Simulation summary

Formula; Symmetry; Case; Theory; Remark; Result
Ir(acac)3(ads) → Ir(acac)2(ads) + acac(ads) on acac-precovered Ir(211) (1.1 acac/nm²); -; 1.82 nm² cell, acac: acetylacetonate; optB88-vdW//rev-vdW-DF2; "the same calculation in rev-vdW-DF2 missed its lab check on clean surfaces' barriers; any barrier to entering the layer is left out; DFT didn't follow the whole path"; energy of the transition state relative to the gas-phase reactant -1.75 eV
tetragonal molybdenum disilicide; I4/mmm, tetragonal; boron trapped by the molybdenum vacancy, B coordinated by 4 Si and 3 Mo; r2SCAN meta-GGA; -; "shortest B-Si distance 1.96 Å; shortest B-Mo distance 2.44 Å; distance of B from the nearest ideal Si site (an occupied one) 1.66 Å; distance of B from the nearest vacated Mo site 2.6 Å"
HfZrO4; Pc; N on O's site next to Sr on Hf's site, polar orthorhombic phase, Hf and Zr in alternate (001) planes, charge +2, spin 1/2, on the O site with 2 Hf and 1 Zr at a mean 2.11 Å, about C1 symmetry, nucleus: Zr with 7 O at 2.05 to 2.44 Å, 3.3 Å from the atom with the most spin; DD-PBE0 on HSE06 geometries; -; "quadrupole coupling eQVzz/h of ⁹¹Zr -58.5 MHz; net spin on the atom (in its Voronoi cell) 0.007 electrons"
cubic nickel disilicide; Fm-3m, cubic; oxygen trapped by the nickel vacancy, O neighboring 2 Si, incl. Ni vacancy formation, μ_O from H2O with H2 as product, μ_Ni from pure Ni; RPBE on rescaled r2SCAN geometries; not checked against measurements; "solution energy (without zero-point energy) 2.93 eV; solution energy (with zero-point energy from r2SCAN) 2.73 eV"
the aqueous oxidation of the Si-Si bond of SiH(SiH3)(OH)-SiH3 (a cluster model of silicon) by ClO⁻; -; 3 further explicit waters, etchant at 1 mol/L, one-step oxidation; ωB97M-V/SMD//B3LYP-D4; this method missed its lab check; "electronic energy of the reactant complex relative to the separated reactants -45.2 kJ/mol; electronic energy of the transition state relative to the separated reactants (2 Si-O bonds form, Si-Si breaks and O-Cl breaks) -30.2 kJ/mol; electronic energy of the product complex relative to the separated reactants -567.3 kJ/mol"
alpha-aluminum oxide; -; complex of H in an interstitial position and Si substituting for Al, overall spin moment 1 μB when the defect charge is +1, 0 μB when it is 0, metastable arrangement when it is +1; DD-r2SCAN; "one charge is never the lowest (negative U); such barriers missed their lab check, and real ones can be far lower"; "classical capture barrier from the configuration-coordinate curves (electron capture at charge +1) 0.64 eV; Marcus capture barrier (electron capture at charge +1) 0.46 eV; classical capture barrier from the configuration-coordinate curves (hole capture at charge 0) 1.56 eV; Marcus capture barrier (hole capture at charge 0) 0.54 eV"
elementary step Mo((CH3)3CN)2Cl2* → Mo((CH3)3CN)Cl2* + (CH3)3CN* on an B-precovered (24.0 nm⁻²) Mo(110) slab; -; lateral cell area: 1.75 nm²; r2SCAN+rVV10//rev-vdW-DF2; "the same calculation in rev-vdW-DF2 missed its lab check on clean surfaces' barriers; the barrier may be far too high, as the path may not begin at the reactant's lowest pose; the search may have missed a lower arrangement of the layer"; energy of the transition state relative to the gas-phase reactant -1.19 eV
antipolar orthorhombic (Pbca) Hf0.5Zr0.5O2 with uncompensated vacancies on 3.12% of the O sites; -; clamped to the polar phase's (001) plane at -2% biaxial strain, in its own lowest orientation, one quasi-random Hf16Zr16O62 cell; HSE06 on r2SCAN+rVV10 geometries; not checked against measurements; "highest filled level relative to the polar Pca21 film's (aligned at the anions) -0.03 eV; lowest empty level relative to the polar Pca21 film's (aligned at the anions) -0.08 eV"